Within r2SCAN, GaSc2N3 (space group Cmcm, orthorhombic) (22% unlike-species pairs, Cmcm ordering) is found to have a relative energy E_rel (reference: Amm2 ordering) of -27.53 meV atom⁻¹.
Ti3TaNb2GeSi2 (space group Ima2) was studied in HSE06 (remark: doubtful: it includes the strain energy of another functional's geometry), where its relative energy E_rel (reference: Amm2 ordering) equals -0.088 meV atom⁻¹.
KTlInF7 (space group Immm, orthorhombic) (100% unlike-species pairs, Imm2 ordering) was studied in HSE06, where its relative energy E_rel (reference: Amm2 ordering) equals -2.824 meV atom⁻¹.
Within MS-PBEl, Yb3Ag2HgGe3 (space group Imm2, orthorhombic) (remark: doubtful: it includes the strain energy of another functional's geometry) is found to have a relative energy E_rel (reference: Amm2 ordering) of 0.973 meV atom⁻¹.
Within mBEEF, RbScGaF7 (space group Immm, orthorhombic) (remark: doubtful: it includes the strain energy of another functional's geometry) is found to have a relative energy E_rel (reference: Amm2 ordering) of -16.23 meV atom⁻¹.
Within SCAN, WMo2CrC4 (space group Cm, monoclinic) (remark: doubtful: it includes the strain energy of another functional's geometry) is found to have a relative energy E_rel (reference: Amm2 ordering) of -1.880 meV atom⁻¹.
Within HSE06, Ti3Ir2NiIn2Si (space group Ama2) (remark: doubtful: it includes the strain energy of another functional's geometry) is found to have a relative energy E_rel (reference: Amm2 ordering) of 38.27 meV atom⁻¹.
CaY2Au2AgIn3 (space group Ima2, orthorhombic) was studied in LDA (remark: doubtful: it includes the strain energy of another functional's geometry), where its relative energy E_rel (reference: Amm2 ordering) equals -4.359 meV atom⁻¹.